Computed values

| formula | space group | system | method | remark | result |
|---|---|---|---|---|---|
| CuNiV<sub>2</sub> | P4/mmm | neutral Cu-on-Ni antisite, supercell of 36 atoms | HSE06 | - | electronic DOS in a window of about ±0.4 eV centered on the Fermi energy 0.643 states/eV per atom |
| YSi2 | P6/mmm | - | r2SCAN | - | electronic DOS in a window of about ±0.4 eV centered on the Fermi energy 0.501 states/eV per atom |
| PtSr<sub>2</sub>NSb | P4/mmm | neutral Sb-site vacancy, supercell of 30 atoms | r2SCAN+SOC | - | electronic DOS in a window of about ±0.4 eV centered on the Fermi energy 0.260 states/eV per atom |
| Cu<sub>3</sub>Pt<sub>5</sub> | R-3m | neutral Cu-site vacancy, supercell of 32 atoms | HSE06 | - | electronic DOS in a window of about ±0.4 eV centered on the Fermi energy 0.472 states/eV per atom |
| Al<sub>4</sub>Ir<sub>3</sub> | R-3m | - | SG4 | - | electronic DOS in a window of about ±0.4 eV centered on the Fermi energy 0.401 states/eV per atom |
| Pb2UCoO6 | Fm-3m | - | PBEsol+SOC | doubtful | electronic DOS in a window of about ±0.4 eV centered on the Fermi energy 0.538 states/eV per atom; maximum spin magnetic moment on a single atom 0.466 μB; maximum absolute site-resolved orbital moment m<sub>orb</sub> 0.400 μB |
| IrRh2Ni5 | I4/mmm | - | r2SCAN+rVV10 | - | electronic DOS in a window of about ±0.4 eV centered on the Fermi energy 1.181 states/eV per atom; spin polarisation near the Fermi level -42.04 %; maximum spin magnetic moment on a single atom 0.988 μB |
| MoSr<sub>2</sub>O<sub>4</sub> | Fmmm | - | PBEsol | - | electronic DOS in a window of about ±0.4 eV centered on the Fermi energy 0.365 states/eV per atom |